Computed values

Compound  Space group  System  Functional  mh* (harmonic average over directions) [m₀]
Y₃Ta₂N₅O₂  I4/mmm  lattice fixed to that of La₃Ta₂N₅O₂  EV93  0.860